compound & symmetry & system & functional & remark & result \\
\hline
cubic Co4InO8 & F-43m & - & r2SCAN+U & - & free path beyond which half of the heat is carried at 300 K by the Boltzmann equation in r2SCAN+U 88.9 nm; share of the heat-carrying phonons' scattering that is by four-phonon collisions at 300 K by the Boltzmann equation in r2SCAN+U 2.3 %; rise in the lattice thermal conductivity in r2SCAN+U at 300 K with one isotope of each element 0.1 % \\
hexagonal RbScO2 & P63/mmc & - & r2SCAN & - & energy of formation -2.94 eV/atom \\
cubic Nb2MoOs & F-43m & - & r2SCAN & - & volume 16.2 Å³/atom \\
tetragonal TaMo2B2 & P4/mbm & - & r2SCAN & - & density 11.13 g/cm³; energy above competing phases 97 meV/atom; cohesive energy 6.82 eV/atom; states at Fermi level 0.48 per eV per atom \\
rhombohedral Sb8S3 & R-3m & (01-15) face & r2SCAN+rVV10 & - & surface energy 0.50 J/m2 \\
rhombohedral CoNi4H & R-3m & - & r2SCAN & the magnetic order is undecided & largest atomic moment 2.02 μB; magnetisation 0.00 T; size of the spin polarisation at Fermi level 0.00 %; lead of parallel spins over the best other order -4 meV per magnetic atom \\
Pd2Zn & Pnma & - & r2SCAN & - & energy of formation -0.48 eV/atom \\
orthorhombic Ac3AlS6 & Cmc21 & (1 1 0) face & r2SCAN+rVV10 & - & surface energy 0.72 J/m2 \\